## monoclinic KSe3 in No. 5
HSE06 with spin–orbit coupling results
S (undoped, highest-σ direction, 600 K): -480 μV/K
S (undoped, highest-σ direction, 900 K): -390 μV/K
S (undoped, second-best conducting axis, 600 K): -64 μV/K
S (undoped, second-best conducting axis, 900 K): 320 μV/K
intrinsic Seebeck coefficient along the least conductive principal axis at 600 K: 400 μV/K
intrinsic Seebeck coefficient along the least conductive principal axis at 900 K: 42 μV/K

## triclinic NbS2Br2 in No. 2
r2SCAN with spin–orbit coupling results
undoped Seebeck coefficient at 900 K: -434 μV/K

## orthorhombic AgYSrTe2Se in No. 63
HSE06 with spin–orbit coupling results
undoped Seebeck coefficient at 900 K: -17 μV/K

## monoclinic Ba6Te2Se3S in No. 12
r2SCAN with spin–orbit coupling results
undoped Seebeck coefficient at 900 K: -508 μV/K

## tetragonal CuAg2PSe4 in No. 82
r2SCAN with spin–orbit coupling results
remark: The undoped crystal's own electrons and holes change the coefficient by 10 μV/K or more up to 10¹⁸ per cm³ at 600 K and up to 10¹⁹ at 900 K, and the second set's often at heavier doping and lower temperature too. Those values, of which some even have their sign reversed, hang on the gap, and on giving electrons and holes the same relaxation time. r2SCAN usually makes a gap too narrow. HSE06 gives these bands a gap of 1.22 eV
thermoelectric power of the undoped crystal parallel to the a axis at 600 K: -325 μV/K
thermoelectric power of the undoped crystal parallel to the a axis at 900 K: -214 μV/K
intrinsic c-axis thermopower at 600 K: -351 μV/K
intrinsic c-axis thermopower at 900 K: -227 μV/K

## orthorhombic ZrCuNaS3 in No. 63
HSE06 with spin–orbit coupling results
undoped Seebeck coefficient at 900 K: 43 μV/K

## monoclinic AuCuS4 in No. 13
HSE06 with spin–orbit coupling results
undoped Seebeck coefficient at 600 K: -21 μV/K
undoped Seebeck coefficient at 900 K: 15 μV/K

## orthorhombic RhLi3H4 in No. 63
HSE06 with spin–orbit coupling results
thermoelectric power of the undoped crystal parallel to the a axis at 600 K: -69 μV/K
thermoelectric power of the undoped crystal parallel to the a axis at 900 K: -34 μV/K
Seebeck coefficient Sb of the undoped material at 600 K: -861 μV/K
Seebeck coefficient Sb of the undoped material at 900 K: -598 μV/K
intrinsic c-axis thermopower at 600 K: -737 μV/K
intrinsic c-axis thermopower at 900 K: -529 μV/K

## Hg2Ge2As3P in C2
r2SCAN with spin–orbit coupling results
remark: The undoped crystal's own electrons and holes change the coefficient by 10 μV/K or more up to 10¹⁹ per cm³ at 300 K, up to 10¹⁹ at 600 K and up to 10²⁰ at 900 K, and the second set's often at heavier doping and lower temperature too. Those values, of which some even have their sign reversed, hang on the gap, and on giving electrons and holes the same relaxation time. r2SCAN usually makes a gap too narrow. HSE06 gives these bands a gap of 0.04 eV
undoped Seebeck coefficient at 300 K: -46 μV/K
undoped Seebeck coefficient at 600 K: -36 μV/K
undoped Seebeck coefficient at 900 K: -42 μV/K

## rhombohedral GeP2S6 in No. 146
HSE06 with spin–orbit coupling results
thermoelectric power of the undoped crystal parallel to the a axis at 900 K: -198 μV/K
intrinsic c-axis thermopower at 900 K: -647 μV/K

## monoclinic ordered CuGa0.5Al0.5SeS in No. 5
r2SCAN with spin–orbit coupling results
S (undoped, highest-σ direction, 900 K): -549 μV/K
S (undoped, second-best conducting axis, 900 K): -552 μV/K
intrinsic Seebeck coefficient along the least conductive principal axis at 900 K: -574 μV/K

## orthorhombic ordered ZnTe0.8S0.2 in No. 44
r2SCAN with spin–orbit coupling results
thermoelectric power of the undoped crystal parallel to the a axis at 900 K: -82 μV/K
Seebeck coefficient Sb of the undoped material at 900 K: -786 μV/K
intrinsic c-axis thermopower at 900 K: -464 μV/K

## CsLuCdTe3 in Cmcm
HSE06 with spin–orbit coupling results
thermoelectric power of the undoped crystal parallel to the a axis at 900 K: -357 μV/K
Seebeck coefficient Sb of the undoped material at 900 K: 484 μV/K
intrinsic c-axis thermopower at 900 K: 484 μV/K

## orthorhombic Ga2Ca3As4 in No. 58
r2SCAN with spin–orbit coupling results
remark: The undoped crystal's own electrons and holes change the coefficient by 10 μV/K or more up to 10¹⁸ per cm³ at 600 K and up to 10¹⁹ at 900 K, and the second set's often at heavier doping and lower temperature too. Those values, of which some even have their sign reversed, hang on the gap, and on giving electrons and holes the same relaxation time. r2SCAN usually makes a gap too narrow. HSE06 gives these bands a gap of 0.77 eV
intrinsic c-axis thermopower at 300 K: -613 μV/K
intrinsic c-axis thermopower at 600 K: -431 μV/K
intrinsic c-axis thermopower at 900 K: -328 μV/K

## orthorhombic MoCu2O4 in No. 70
r2SCAN with spin–orbit coupling results
thermoelectric power of the undoped crystal parallel to the a axis at 900 K: 70 μV/K
Seebeck coefficient Sb of the undoped material at 900 K: 20 μV/K
intrinsic c-axis thermopower at 900 K: 895 μV/K

## orthorhombic BaAsF in No. 63
HSE06 with spin–orbit coupling results
undoped Seebeck coefficient at 300 K: -1 μV/K
undoped Seebeck coefficient at 600 K: 0 μV/K
undoped Seebeck coefficient at 900 K: 0 μV/K